Task: estimate the harmonic transition-state theory on optB88-vdW//rev-vdW-DF2 result for the reaction CH2ICHO* → CH2ICO* + H* on Ru(0001) (remark: the same calculation in rev-vdW-DF2 missed its lab check on barriers; a reactant or product has no intact minimum; further bonds break past the saddle).
Answer: decadic logarithm of the forward rate coefficient in s⁻¹ at 200 °C 12.4, decadic logarithm of the forward rate coefficient in s⁻¹ at 300 °C 12.5, decadic logarithm of the forward rate coefficient in s⁻¹ at 400 °C 12.7 and common logarithm of the reaction probability per molecule striking the surface from the gas at 300 °C 0.0

Task: estimate the harmonic transition-state theory on optB88-vdW//rev-vdW-DF2 result for the surface reaction CH₂C(ads) + O(ads) → CHC(ads) + OH(ads) on Mo(111) (remark: the same calculation in rev-vdW-DF2 missed its lab check on barriers).
Answer: log10(k_f/s⁻¹) at 200 °C, per site at unit coverages 3.4, log10(k_f/s⁻¹) at 300 °C, per site at unit coverages 5.0, log10(k_f/s⁻¹) at 400 °C, per site at unit coverages 6.2 and log10 of the backward rate constant in site⁻¹ s⁻¹ at 300 °C and unit coverages 4.8